DFT results

compound	symmetry	system	functional	remark	energy of formation [eV/atom]	measured
Ca1 La1 P1 Te1	R3m	-	HSE	-	-1.76	-
Sc3As2Te	P63/mmc	-	HSE	doubtful: it includes the strain energy of another functional's geometry	-1.59	-
ZrMoWN3	Imm2	-	GGA-PBEsol	-	-0.63	-
Cr1 Cu2	I4/mmm	-	GGA-PBEsol	-	0.36	-
Ti3ReSe8	P-3m1	-	MACE-MPA-0 (machine-learned potential)	doubtful: it includes the strain energy of another functional's geometry	-0.82	-
Ga2AlAs3	Cmc21	Cmc21 order with 33% unlike pairs	r²SCAN	-	-0.50	-
Ba1 O3 Sn1	R-3m	-	DFT-LDA	-	-2.52	-
Mg1 Pt4 Ti2 Zn1	R-3m	-	optB88-vdW	doubtful: it includes the strain energy of another functional's geometry	-0.88	-
Bi6 S2 Se2 Te5	C2/m	-	TM	doubtful: it includes the strain energy of another functional's geometry	-0.32	-
Cs2 F1 N2	C2/m	-	r²SCAN	-	-1.28	-
Hf3 Ni4 Ti3 Zn2	I4mm	ordering with I4mm symmetry, 78% of pairs unlike	PET-OMat-S (machine-learned potential)	-	-0.30	-
Ge3 Nb2 Ti2	R-3m	-	MACE-MPA-0 (machine-learned potential)	doubtful: it relaxed to a cell whose proportions differ from the given one's by over 8%	-0.23	-
Au1 Co2 Sn2	Pmma	-	DFT-LDA	doubtful	-0.10	-
Pb2 S1 Sn1 Te2	Imm2	-	BLYP	doubtful: it includes the strain energy of another functional's geometry	-0.44	-
Au4 Co1 S7 Sn2	C2	-	GGA-PBEsol	not the ground state	-0.14	-
C1 Na1	P-6m2	-	DFT-LDA	-	2.34	Na2C2 (I41/acd): formation enthalpy 17.2 kJ/mol